Simulation summary

When gaseous Mo(N(CH3)2)3(SiHCl2) is calculated with PW6B95-D3(BJ)//ωB97X-D3(BJ), the triplet energy relative to the singlet state is 12.0 kJ mol⁻¹.
We ran PBE0-D3(BJ)//ωB97X-D3(BJ) on gaseous IrH(CH3)Cl3 (remark: a species has a lower, rearranged form; strong spin-orbit coupling is left out) and found that its triplet energy relative to the singlet state is 8.5 kJ mol⁻¹.